First-principles data

Crystal; System; Theory; Remark; Result
a shorted capacitor of tetragonal (P4mm) BaTiO3 (001) between Ir-ended IrAl(001) electrodes; 17 cation planes thick, ending in BaO, CsCl-type IrAl strained to fit the film, abrupt single-domain model, planes counted from the interface that the polarization points away from; r2SCAN+rVV10; "not checked against measurements; the electrode is strained by up to 6.2%"; "out-of-plane polar cation-anion offset in cation plane 13 0.17 Å; out-of-plane polar cation-anion offset in cation plane 14 0.17 Å; out-of-plane polar cation-anion offset in cation plane 15 0.18 Å; out-of-plane polar cation-anion offset in cation plane 16 0.16 Å; out-of-plane polar cation-anion offset in cation plane 17 0.20 Å"
Pt(001)/P4mm-KNbO3(001)/Pt(001) junction in short circuit; 17 cation planes thick, ending in NbO2, fcc Pt strained to fit the film, abrupt single-domain model, planes counted from the interface that the polarization points away from; r2SCAN+rVV10; not checked against measurements; "out-of-plane polar cation-anion offset in cation plane 13 0.11 Å; out-of-plane polar cation-anion offset in cation plane 14 0.06 Å; out-of-plane polar cation-anion offset in cation plane 15 0.09 Å; out-of-plane polar cation-anion offset in cation plane 16 0.01 Å; out-of-plane polar cation-anion offset in cation plane 17 0.15 Å"
Rh(001)/P4mm-BaTiO3(001)/Rh(001) junction in short circuit; 17 cation planes thick, ending in TiO2, fcc Rh strained to fit the film, abrupt single-domain model, planes counted from the interface that the polarization points away from; r2SCAN+rVV10; not checked against measurements; "out-of-plane polar cation-anion offset in cation plane 13 0.10 Å; out-of-plane polar cation-anion offset in cation plane 14 0.08 Å; out-of-plane polar cation-anion offset in cation plane 15 0.09 Å; out-of-plane polar cation-anion offset in cation plane 16 0.06 Å; out-of-plane polar cation-anion offset in cation plane 17 0.10 Å"
a shorted capacitor of tetragonal (P4mm) PbTiO3 (001) between Pt(001) electrodes; 17 cation planes thick, ending in PbO, fcc Pt strained to fit the film, single domain, with Ba in place of all the outermost cations at its top interface, polarized toward the top interface, planes counted from the interface that the polarization points away from; r2SCAN+rVV10; not checked against measurements; "out-of-plane polar cation-anion offset in cation plane 13 0.34 Å; out-of-plane polar cation-anion offset in cation plane 14 0.26 Å; out-of-plane polar cation-anion offset in cation plane 15 0.35 Å; out-of-plane polar cation-anion offset in cation plane 16 0.24 Å; out-of-plane polar cation-anion offset in cation plane 17 0.50 Å"
tetragonal KNbO3(001) film (space group P4mm) between two short-circuited SrO-terminated SrMoO3(001) electrodes; 17 cation planes thick, ending in NbO2, cubic perovskite SrMoO3 strained to fit the film, abrupt single-domain model, planes counted from the interface that the polarization points away from; r2SCAN+rVV10; not checked against measurements; "out-of-plane polar cation-anion offset in cation plane 13 -0.08 Å; out-of-plane polar cation-anion offset in cation plane 14 -0.07 Å; out-of-plane polar cation-anion offset in cation plane 15 -0.13 Å; out-of-plane polar cation-anion offset in cation plane 16 -0.12 Å; out-of-plane polar cation-anion offset in cation plane 17 -0.19 Å"
t-KNbO3(001) (space group P4mm) between TiN(001) electrodes in short circuit; 17 cation planes thick, ending in KO, rock-salt TiN strained to fit the film, abrupt single-domain model, polarity named as it started, planes counted from the interface that the polarization points away from; r2SCAN+rVV10; "not checked against measurements; the electrode is strained by up to 6.0%; the film lost most of its polarization as it relaxed"; "out-of-plane polar cation-anion offset in cation plane 13 -0.08 Å; out-of-plane polar cation-anion offset in cation plane 14 -0.15 Å; out-of-plane polar cation-anion offset in cation plane 15 -0.13 Å; out-of-plane polar cation-anion offset in cation plane 16 -0.19 Å; out-of-plane polar cation-anion offset in cation plane 17 -0.38 Å"
Au(001)/P4mm-BaTiO3(001)/Au(001) junction in short circuit; 17 cation planes thick, ending in BaO, fcc Au strained to fit the film, abrupt single-domain model, planes counted from the interface that the polarization points away from; r2SCAN+rVV10; not checked against measurements; "out-of-plane polar cation-anion offset in cation plane 13 0.09 Å; out-of-plane polar cation-anion offset in cation plane 14 0.11 Å; out-of-plane polar cation-anion offset in cation plane 15 0.10 Å; out-of-plane polar cation-anion offset in cation plane 16 0.11 Å; out-of-plane polar cation-anion offset in cation plane 17 0.12 Å"
Cr(001)/P4mm-PbTiO3(001)/Cr(001) junction in short circuit; 17 cation planes thick, ending in TiO2, bcc Cr strained to fit the film, abrupt single-domain model, planes counted from the interface that the polarization points away from; r2SCAN+rVV10; not checked against measurements; "out-of-plane polar cation-anion offset in cation plane 13 0.29 Å; out-of-plane polar cation-anion offset in cation plane 14 0.36 Å; out-of-plane polar cation-anion offset in cation plane 15 0.25 Å; out-of-plane polar cation-anion offset in cation plane 16 0.31 Å; out-of-plane polar cation-anion offset in cation plane 17 0.17 Å"
Au(001)/P4mm-KNbO3(001)/Au(001) junction in short circuit; 17 cation planes thick, ending in NbO2, fcc Au strained to fit the film, abrupt single-domain model, planes counted from the interface that the polarization points away from; r2SCAN+rVV10; not checked against measurements; "out-of-plane polar cation-anion offset in cation plane 13 0.00 Å; out-of-plane polar cation-anion offset in cation plane 14 -0.01 Å; out-of-plane polar cation-anion offset in cation plane 15 -0.06 Å; out-of-plane polar cation-anion offset in cation plane 16 -0.01 Å; out-of-plane polar cation-anion offset in cation plane 17 -0.10 Å"
a shorted capacitor of tetragonal (P4mm) BaTiO3 (001) between Pt(001) electrodes; 17 cation planes thick, ending in TiO2, fcc Pt strained to fit the film, abrupt single-domain model, planes counted from the interface that the polarization points away from; r2SCAN+rVV10; not checked against measurements; "out-of-plane polar cation-anion offset in cation plane 13 0.10 Å; out-of-plane polar cation-anion offset in cation plane 14 0.08 Å; out-of-plane polar cation-anion offset in cation plane 15 0.09 Å; out-of-plane polar cation-anion offset in cation plane 16 0.06 Å; out-of-plane polar cation-anion offset in cation plane 17 0.13 Å"
a shorted capacitor of tetragonal (P4mm) BaTiO3 (001) between SrO-ended SrRuO3(001) electrodes; 25 cation planes thick, ending in TiO2, cubic perovskite SrRuO3 strained to fit the film, abrupt single-domain model, planes counted from the interface that the polarization points away from; r2SCAN+rVV10; not checked against measurements; "out-of-plane polar cation-anion offset in cation plane 13 0.11 Å; out-of-plane polar cation-anion offset in cation plane 14 0.09 Å; out-of-plane polar cation-anion offset in cation plane 15 0.11 Å; out-of-plane polar cation-anion offset in cation plane 16 0.09 Å; out-of-plane polar cation-anion offset in cation plane 17 0.11 Å; out-of-plane polar cation-anion offset in cation plane 18 0.09 Å"
V(001)/P4mm-PbTiO3(001)/V(001) junction in short circuit; 16 cation planes thick, ending in TiO2 below and PbO above, bcc V strained to fit the film, abrupt single-domain model, polarized toward the top interface, planes counted from the interface that the polarization points away from; r2SCAN+rVV10; "not checked against measurements; the electrode is strained by up to 7.9%"; "out-of-plane polar cation-anion offset in cation plane 13 0.36 Å; out-of-plane polar cation-anion offset in cation plane 14 0.46 Å; out-of-plane polar cation-anion offset in cation plane 15 0.41 Å; out-of-plane polar cation-anion offset in cation plane 16 0.09 Å"
Fe(001)/P4mm-BaTiO3(001)/Fe(001) junction in short circuit; 17 cation planes thick, ending in BaO, bcc Fe strained to fit the film, abrupt single-domain model, planes counted from the interface that the polarization points away from; r2SCAN+rVV10; not checked against measurements; "out-of-plane polar cation-anion offset in cation plane 13 0.02 Å; out-of-plane polar cation-anion offset in cation plane 14 0.01 Å; out-of-plane polar cation-anion offset in cation plane 15 -0.03 Å; out-of-plane polar cation-anion offset in cation plane 16 -0.02 Å; out-of-plane polar cation-anion offset in cation plane 17 -0.20 Å"
tetragonal PbTiO3(001) film (space group P4mm) between two short-circuited RuO2-terminated SrRuO3(001) electrodes; 17 cation planes thick, ending in PbO, cubic perovskite SrRuO3 strained to fit the film, abrupt single-domain model, planes counted from the interface that the polarization points away from; r2SCAN+rVV10; not checked against measurements; "out-of-plane polar cation-anion offset in cation plane 13 0.32 Å; out-of-plane polar cation-anion offset in cation plane 14 0.26 Å; out-of-plane polar cation-anion offset in cation plane 15 0.32 Å; out-of-plane polar cation-anion offset in cation plane 16 0.25 Å; out-of-plane polar cation-anion offset in cation plane 17 0.32 Å"
tetragonal PbTiO3(001) film (space group P4mm) between two short-circuited VO2-terminated SrVO3(001) electrodes; 17 cation planes thick, ending in PbO, cubic perovskite SrVO3 strained to fit the film, abrupt single-domain model, planes counted from the interface that the polarization points away from; r2SCAN+rVV10; not checked against measurements; "out-of-plane polar cation-anion offset in cation plane 13 0.34 Å; out-of-plane polar cation-anion offset in cation plane 14 0.25 Å; out-of-plane polar cation-anion offset in cation plane 15 0.31 Å; out-of-plane polar cation-anion offset in cation plane 16 0.21 Å; out-of-plane polar cation-anion offset in cation plane 17 0.24 Å"
Ag(001)/P4mm-KNbO3(001)/Ag(001) junction in short circuit; 16 cation planes thick, ending in NbO2 below and KO above, fcc Ag strained to fit the film, abrupt single-domain model, polarized toward the top interface, planes counted from the interface that the polarization points away from; r2SCAN+rVV10; not checked against measurements; "out-of-plane polar cation-anion offset in cation plane 13 0.20 Å; out-of-plane polar cation-anion offset in cation plane 14 0.15 Å; out-of-plane polar cation-anion offset in cation plane 15 0.20 Å; out-of-plane polar cation-anion offset in cation plane 16 0.04 Å"